Simulation summary

C in Fd-3m, Al on C's site next to B on C's site, charge +1, spin 1/2, about Cs symmetry, nucleus: C with 4 C at 1.53 to 1.54 Å, 2.37 Å from the atom with the most spin, mean of 2 alike
functional: HSE06
remark: probably depends on the cell's size
principal ¹³C hyperfine value (smallest in size): 5.36 MHz
principal ¹³C hyperfine value (middle in size): 5.50 MHz
principal ¹³C hyperfine value (largest in size): 20.8 MHz
core-polarization part of the isotropic ¹³C hyperfine coupling: -5.34 MHz

4H-carborundum in P63mc, carbon-boron pair (CSi–BSi), 4H polytype, charge 0, spin 1/2, on the quasi-cubic site of Si and the quasi-cubic site of Si, about C1 symmetry, nucleus: C with 1 C at 1.67 Å and 3 Si at 1.92 to 1.94 Å, 2.53 Å from the atom with the most spin
functional: HSE06
principal ¹³C hyperfine value (smallest in size): 42.9 MHz
principal ¹³C hyperfine value (middle in size): 43.1 MHz
principal ¹³C hyperfine value (largest in size): 60.0 MHz
core-polarization part of the isotropic ¹³C hyperfine coupling: -4.98 MHz